Computed values

Q: What does optB86b-vdW give for Pa2 Te9 Th1 (Pbcn)?
A: The cell volume per atom is 33.7 Å³ per atom.

Q: What does DFT (r2SCAN) give for Al2 Ir4 Si2 Sr1 (I4/mmm)?
A: The cell volume per atom is 15.8 Å³ per atom.

Q: What does DFT (r2SCAN) give for Cs1 Hf2 N3 (R3m)?
A: The cell volume per atom is 15.4 Å³ per atom.

Task: estimate the DFT (r2SCAN) result for Mo2ReAl (Fm-3m).
Answer: cell volume per atom 15.0 Å³ per atom

Task: estimate the r2SCAN+U result for Co2 Ni2 O8 Sr1 (P-1) (spin polarisation off).
Answer: cell volume per atom 12.1 Å³ per atom

Task: estimate the DFT (r2SCAN) result for As1 Ca1 O20 Si3 Y7 (P1).
Answer: cell volume per atom 13.7 Å³ per atom

Task: estimate the DFT (r2SCAN) result for Ca1 Fe3 Ni2 (P6/mmm).
Answer: cell volume per atom 14.7 Å³ per atom

Q: What does DFT (r2SCAN) give for Mg2TlSn2As5 (C2)?
A: The cell volume per atom is 28.3 Å³ per atom.